Simulation summary

1. Ni replacing W at the (211) twin in C11b-structured WSi2, area per solute atom of 0.85 nm²: r²SCAN (remark: not checked against measurements) energy change on moving the solute from a substitutional site in bulk WSi2 to the most stable segregation site -0.87 eV
2. solid nickel formation via NiCl2(g) + 1/2 N2H4(g) → Ni(s) + 1/2 N2(g) + 2 HCl(g): RPBE//rev-vdW-DF2 (remark: this method missed its lab check, putting depositions too far uphill) electronic energy of reaction -1.16 eV, thermodynamic driving force as ΔG of reaction at 200 °C, each gas at 1 bar -1.86 eV, thermodynamic driving force as ΔG of reaction at 300 °C, each gas at 1 bar -1.96 eV, thermodynamic driving force as ΔG of reaction at 400 °C, each gas at 1 bar -2.06 eV
3. Ta5N6 in P63/mcm, nickel diffusing interstitially: r²SCAN Q_Bader(Ni), lowest-energy state 0.49 e, μ(Ni) in the lowest-energy state 0 μ_B, relaxation volume in the lowest-energy state 5.2 Å3, shortest Ni–N interatomic distance in the most stable configuration 1.90 Å
4. β-Si3N4(0001) covered with NH2 (6.0 nm⁻²) and NH (6.0 nm⁻²), band of the rock of CH3 bonded to C (mixed with the skeletal bend at Mo bonded to four N; the 4th highest in wavenumber of 4 such; one mode per cell) at the reacting site after the step N-H* + Mo(NtBu)2(NMe2)2 → N-Mo(NtBu)2(NMe2)* + HNMe2, in-plane cell area of 1.5 nm²: PBEsol (remark: not checked against measurements; the product may have lower forms; less sure, as it couples to atoms that were held) IR intensity per cell with the field normal to the surface 0.0 km/mol
5. loss of one H atom from adsorbed CH3CCH2 to the Si/Ti-terminated Ti5Si3(0001) surface, leaving CH3CCH* and H*: optB88-vdW//rev-vdW-DF2 (remark: not checked against measurements; the program warned about an electronic state) reaction energy at infinite separation of the adsorbed species -1.92 eV
6. a-Ga-Zn-O (cation ratio Ga:Zn = 1:2), O atom (bonded to 4 Zn; 2.98 Å from the defect) at an O vacancy holding one H (charge -1; as H on metal; the missing O was bonded to 1 Ga and 2 Zn; nearest metals Zn at 1.4 Å, Ga at 1.6 Å, Zn at 2.3 Å, Zn at 3.2 Å and Zn at 3.3 Å): LAK on r²SCAN geometries (remark: such values missed their lab check; a learned potential made the glass; metals trap two of the electrons, and in HSE06 such forms are almost never as stable as charge +1) C_Q(¹⁷O) 1.53 MHz
7. a-SiO2 (4.1 OH/nm²), band of the Si-O stretch of OH bonded to Mo and Si (mixed with the Si-O stretch of OH bonded to Si; one mode per cell) at the reacting site before the step O-H* + O-MoOCl3* → (O)2MoOCl2* + HCl (earlier: MoOCl4 binds at O-H and loses Cl as HCl), in-plane cell area of 1.5 nm²: r²SCAN+rVV10 (remark: not checked against measurements; one small patch, and a learned potential made the glass) IR intensity per cell with the field normal to the surface 40 km/mol
8. metathesis reaction TiBr4 + GeH4 → TiHBr3 + GeH3Br in the gas phase: CCSD(T)//ωB97X-D3(BJ) (remark: not checked against measurements) ΔrH(298 K) 108.4 kJ/mol